DFT results

At the HSE06 on r2SCAN geometries level, an O atom (bonded to 3 In at 2.08 to 2.11 Å) in a-InGaZnO (In:Ga:Zn = 2:1:2) (melt-quench model no. 2, without defects) (remark: such values missed their lab check; a learned potential made the glass; the sign means little, as η is near 1) shows a ¹⁷O quadrupole coupling constant (C_Q) of -4.00 MHz.
According to BEEF-vdW on rev-vdW-DF2 geometries, an ordered monolayer of the phosphonic acid C11H23O3P (R-PO(OH)2 → RPO3H* + ½ H2, R = undec-10-enyl) on (0001) face of bare cobalt (grafting density 3.17 molecules/nm², 1 per simulation cell) (remark: not checked against measurements; uncertain by about 0.2 μB) has an adsorption-induced change in the spin magnetic moment of the ferromagnetic slab of 0.1 μB per molecule.
According to DD-PBE0 on HSE06 geometries, gold at an interstitial site in monoclinic hafnium(IV) oxide (spin-1/2 center with charge 0 and roughly C1 symmetry) (remark: this charge is never the stable one) has a total spin-up minus spin-down population of the Au atoms of 0.29 electrons, a total spin-up minus spin-down population of the Hf atoms of 0.17 electrons and a total spin-up minus spin-down population of the O atoms of 0.54 electrons.
According to r2SCAN+rVV10, the etch step *Al + *OH + HF(g) + NH3(g) → *Al-F + H2O(g) + NH3(g) (HF turning OH into H2O, with NH3 as the proton's relay) on AlN(0001), with OH on three in four of the top Al atoms and H2O on the rest (1.00 nm² cell) (remark: other bonds change too; the polar slab has an unscreened field; the saddle covers only a later part of the step; the surface is metastable, as it has a lower form; charges from the smooth valence density) has a Bader charge QB (reacting O, TS) of -1.46 e, a Bader charge QB (reacting F, TS) of -0.82 e and a Bader charge QB (reacting N, TS) of -1.28 e.
According to hybrid DFT (HSE06), sodium at an interstitial site in tetragonal GeSi₃ [P-4m2, tetragonal] (atomically ordered alloy) (remark: a lower state may be missing; this method missed its lab check) has a highest stable charge q of 1 e and a lowest stable charge state of 0.00 e.
According to rev-vdW-DF2//r2SCAN+rVV10, the reaction Ru(EtCp)2 → C14H17Ru* + H* (by C-H scission; Ru(EtCp)2 = bis(ethylcyclopentadienyl)ruthenium) at a full inhibitor layer of trimethoxy(propyl)silane (bound by Si(nPr)(OMe)3 → SiC5H13O2* + CH2O* + ½ H2; 2.0 per nm²) on bare molybdenum(110) (1.54 nm² periodic slab model) (remark: not checked against measurements) has a ΔEr for forming the adsorbed products from the non-interacting reactants of -0.31 eV.
According to r2SCAN+rVV10, antipolar orthorhombic (Pbca) HfO2 with C on 6.25% of the cation sites (stress-free, one quasi-random Hf30C2O64 cell) (remark: not checked against measurements) has a smallest of the three pseudocubic lattice parameters of 5.006 Å, a middle pseudocubic lattice parameter of 5.056 Å and a longest pseudocubic lattice parameter of 5.208 Å.
According to hybrid DFT (HSE06), a hydrogen-on-arsenic substitution in aluminium arsenide (chemical potentials referenced to the elemental phases) (remark: not checked against measurements) has a defect formation enthalpy with the Fermi energy at midgap of 3.87 eV, a ground-state defect charge for EF − EV = Eg/2 of 0.00 e, an E_form at the VBM (q = +2) of 2.07 eV, an E_form at the VBM (q = 0) of 3.87 eV, an E_form at the VBM (q = -1) of 5.58 eV and an E_form at the VBM (q = -2) of 7.45 eV.
At the rev-vdW-DF2 level, cyclo[SiSiSi] adsorbed on Rh(111) (remark: an adsorbate's atoms are at most weakly bonded to each other) shows a smallest bond length between Si of the adsorbate and Rh of the surface of 2.32 Å and a maximum Si-Si bond length within the adsorbate of 2.82 Å.
At the rev-vdW-DF2 with HSE06 band edges level, cobalt at an interstitial site in monoclinic gallium sesquioxide (chemical potentials referenced to the elemental phases) (remark: a lower state may be missing; not checked against measurements) shows a defect formation enthalpy with the Fermi energy at midgap of 2.21 eV and a ground-state defect charge for EF − EV = Eg/2 of 2 e.
According to ωB97M-V//r2SCAN+rVV10, the reaction O-SiMe3* + InMe3 → O-InMe2* + SiMe4 (inhibitor's displacement; following O-H* + SiMe3(NMe2) → O-SiMe3* + HNMe2; the grafted Si is bonded to one O of the surface) on hydroxylated (101) surface of α-cristobalite SiO₂, 4.9 OH nm⁻², all single silanols (1.63 nm² simulation cell) (remark: not checked against measurements) has a reactant adsorption energy (negative if bound) of -0.94 eV, an energy of the separated products relative to the separated reactants of -0.21 eV, an energy of reaction from isolated reactants to adsorbed products, before any product desorbs of -0.73 eV and a desorption energy of the gas-phase product of 0.52 eV.
According to harmonic transition-state theory on optB88-vdW//rev-vdW-DF2, the surface reaction BF₂_ads → BF_ads + F_ads on single-crystal Ir(211) (remark: the same calculation in rev-vdW-DF2 missed its lab check on barriers) has a decadic logarithm of the forward rate coefficient in s⁻¹ at 200 °C of 2.8, a decadic logarithm of the forward rate coefficient in s⁻¹ at 300 °C of 4.4, a decadic logarithm of the forward rate coefficient in s⁻¹ at 400 °C of 5.5 and a log10(k_rev/s⁻¹) at 300 °C, per site at unit coverages of 6.4.
According to LAK on r2SCAN geometries, an O atom (neighbours Ga at 1.81 Å (which has 3 O), In at 2.15 Å (6 O), In at 2.23 Å (5 O); 2.15 Å from the defect) at an O vacancy (charge +1; the missing O was bonded to 2 In, 1 Ga and 1 Zn; nearest metals Ga at 1.5 Å, Zn at 2.0 Å, In at 2.1 Å, In at 2.6 Å and Zn at 3.3 Å) in a-InGaZnO₄ (cooling rate 3 K/ps) (remark: a learned potential made the glass; this form is never the stable one in HSE06) has a s contribution to the local spin moment in the PAW sphere of 0.007 electrons and an atomic p spin population (PAW sphere) of 0.111 electrons.
At the dielectric-dependent range-separated hybrid r2SCAN level, Ag on W's site in free-standing monolayer 2H-WS2 (remark: a charge is only barely stable) shows a charge state with the lowest formation energy at midgap EF of 0.00 e, a highest accessible stable charge state q of 1 e and a most negative stable charge state of -2 e.
At the PBE0-D3(BJ)//ωB97X-D3(BJ) level, the reactant complex of the gas-phase abstraction Pt(CH3)2(cod) + CH3 → Pt(CH2)(CH3)(cod) + CH4 (doublet; cod: 1,5-cyclooctadiene) (remark: not checked against measurements) shows an enthalpy relative to the separated reactants at 298 K of -30.5 kJ/mol.
According to PBEsol on r2SCAN+rVV10 geometries, an isolated slab with 6 metal-atom layers built from bulk ferroelectric Pca21 Hf₀.₅Zr₀.₅O₂ in the (100) orientation (polarization along c, alternating Hf/Zr cation planes, biaxially strained by +1.5%, bare surfaces) (remark: not checked against measurements) has an energy of the equally strained parent crystal relative to the unstrained bulk monoclinic (P21/c) phase of 78.0 meV per cation.
At the DD-RSH-CAM level, a cerium-on-silicon substitution in zincblende GeSi (remark: less sure for a partly filled d or f shell; not converged with the cell's size; not checked against measurements) shows an ε(+1/−1) − Ev of 0.50 eV and an Ec − ε(+1/−1) of 0.51 eV.
At the PBE0-D3(BJ)//ωB97X-D3(BJ) level, gas-phase negative ion formation via e⁻ + WBr₄ → WBr₃⁻ + Br (remark: not checked against measurements) shows a 0 K thermochemical threshold energy of 1.29 eV.
According to harmonic transition-state theory on RPBE//rev-vdW-DF2, the reaction Ta(NH)F4* → Ta(HF)NF3* on N-terminated ε-TaN(10-11) has a decadic logarithm of the forward rate coefficient in s⁻¹ at 200 °C of -0.5, a decadic logarithm of the forward rate coefficient in s⁻¹ at 300 °C of 2.0, a decadic logarithm of the forward rate coefficient in s⁻¹ at 400 °C of 3.8 and a log₁₀ of the backward rate constant kb (s⁻¹) at 300 °C of 7.6.
At the hybrid DFT (HSE06) level, interstitial B in an amorphous SiO₂ stack with Ru(0001) electrodes on both sides and 1.1 extra O per nm² (distance to the outermost electrode plane 1.4 Å, interface 1, sheet density 10.5×10¹³ cm⁻²) (remark: one site in one model; run without spin; only its sign was checked against measurements) shows an electron barrier shift (positive for an increase in effective work function) of -0.33 eV.
At the ωB97X-D3(BJ) level, gaseous HfCp2(OMe)2⁻ (doublet, anion of: bis(cyclopentadienyl)dimethoxohafnium) (remark: more diffuse functions might bind the anion more; the ion is at best metastable) shows a q_Hirshfeld(Hf) of 0.53 e, a least positive Hirshfeld charge on one cyclopentadienyl ligand of -0.38 e, a most positive Hirshfeld charge on one cyclopentadienyl ligand of -0.37 e, a least positive Hirshfeld partial charge on a methoxide ligand of -0.40 e, a highest sum of Hirshfeld atomic charges within one methoxide ligand of -0.37 e and a Hirshfeld atomic spin population of hafnium of 0.45.
According to PBE0-D3(BJ) on r2SCAN+rVV10 geometries, one NH3 molecule in Si₄₂C₁₀O₆₄ model of amorphous silicon oxycarbide containing 9 at.% carbon and no hydrogen (at the bottleneck of one simulation cell, within a ring of 9 Si and 9 O, centered 2.39 Å from the nearest atom of the unperturbed glass, shortest contact H···O 2.17 Å) (remark: not checked against measurements; the glass is a bond-switching model; for the intact gas, which may also react with the glass) has a gas permeation barrier, taken as the maximum insertion energy along the easiest path through the glass with respect to the free gas of 0.01 eV and an activation energy for diffusion, from the most stable site to the top of the easiest path through the glass of 1.08 eV.
At the DD-PBE0 level, Cl interstitial in amorphous In-Ga-Zn-O (In:Ga:Zn = 2:1:1) (at a site where it rests at charge -1 as a chloride ion, with Cl bonded to Zn at 2.34 Å, Zn at 2.37 Å, Ga at 2.69 Å, Fermi level at the conduction band minimum, against ½Cl2) (remark: a learned potential made the glass; not checked against measurements; one site in one model) shows a formation energy in charge state -1 of -0.80 eV.
According to r2SCAN+rVV10, the reaction O-H* + Mo(NtBu)2(NMe2)2 → O-Mo(NtBu)2(NMe2)* + HNMe2 (Mo(NtBu)2(NMe2)2 = bis(tert-butylimido)bis(dimethylamido)molybdenum) on hydroxylated (-111) surface of monoclinic ZrO₂, with 4.5 bridging OH groups per nm² (1.33 nm² periodic slab model) (remark: this method missed its lab check on barriers; a lower path may exist) has an apparent barrier (transition state vs. separated reactants) of -1.58 eV.
According to HSE06 + one-dimensional multiphonon theory, lithium at an interstitial site next to the vacancy in elemental silicon (net spin moment: 2 μB for charge +1, 3 μB for charge 0) (remark: the spin is unsure; one vibration describes it poorly; such values missed their lab check badly, and real capture can be far faster) has a direct NMP hole capture cross section, 300 K, charge state 0 of 1.6e-14 cm², a direct NMP hole capture cross section, 150 K, charge state 0 of 3e-14 cm², a direct NMP hole capture cross section, 450 K, charge state 0 of 1e-14 cm², a nonradiative hole capture coefficient at 300 K, direct multiphonon emission, for a centre initially in charge state 0 of 2.4e-07 cm³/s and an Ea(σp) near 300 K, q = 0 before capture of -0.03 eV.
At the PBEsol on rescaled r2SCAN geometries level, the bound N–vacancy pair, with the vacancy on the Pt site, in cubic platinum dialuminide [Fm-3m, cubic] (remark: not checked against measurements; a lower, broken-up form of the interstitial isn't counted) shows a common logarithm of the vacancy content per matrix atom that puts half of the N in N–vacancy complexes at 100 °C of -34.1, a common logarithm of the vacancy content per matrix atom that puts half of the N in N–vacancy complexes at 400 °C of -19.2 and a common logarithm of the vacancy content per matrix atom that puts half of the N in N–vacancy complexes at 800 °C of -12.3.
According to ωB97X-D3(BJ), gaseous MoOF2⁺ (doublet, cation of: difluorooxomolybdenum) has a zero-point vibrational energy (ZPVE) of 0.213 eV.
According to rev-vdW-DF2, Cu(CH₃C(O)CHC(CH₂)O) on the Cu(111) surface has a Bader net charge Q_ads of -0.48 e, a ΔΦ (after minus before adsorption) at one adsorbate per 0.9 nm² of -0.46 eV and an ω_max of the adsorbate (harmonic) of 3083 cm⁻¹.
At the DFT (r2SCAN) level, an O atom (bonded to 2 In and 1 Zn; 3.91 Å from the defect) at an O vacancy holding one H (charge +1; as H on metal; the missing O was bonded to 1 In and 3 Zn; nearest metals Zn at 2.0 Å, Zn at 2.1 Å, Zn at 2.4 Å, In at 2.5 Å and In at 3.0 Å) in amorphous In-Ga-Zn oxide (In:Ga:Zn = 3:1:1) (remark: such values missed their lab check; a learned potential made the glass) shows a ¹⁷O quadrupole coupling constant (C_Q) of 4.83 MHz and an asymmetry ηQ of the quadrupole coupling tensor of 0.59.
According to DFT (LDA), Bi-substituted rutile TiO₂ (12-f.u. supercell, 2 Bi_Ti, 1 oxygen vacancy) (stress-free P1 phase, most stable arrangement tested, ideal rutile frame with a ≤ b, single-domain state at fixed strain and 0 K) (remark: the same calculation in r2SCAN+rVV10 missed its lab check; the rutile cell is partly reconstructed; the rutile cell can't hold a distortion that may lower it; functionals disagree on whether it's polar; the cell is polar, so this may be a frozen ferroelectric's response; undoped rutile TiO2 comes out much too soft) has an orientationally averaged static dielectric constant of 50.2, a total (electronic + ionic) dielectric constant along a of 50.1, a static permittivity in the b direction of 52.9 and a static relative permittivity along the c axis of 47.7.
According to r2SCAN with HSE06 band edges, fluorine at an interstitial site in monoclinic YAl₃N₄ [Cm, monoclinic] (atomically ordered alloy) (remark: a lower state may be missing; such peaks were too low in GaN) has an emission maximum assuming radiative electron capture by a center of charge 0 of 1.45 eV.
At the optB88-vdW//rev-vdW-DF2 level, the formation of MoF* and F* from MoF₂* on the Mo/N-terminated β-Mo₂N(001) slab (remark: the same calculation in rev-vdW-DF2 missed its lab check) shows an activation energy (Ea) relative to the adsorbed reactant state of 0.74 eV.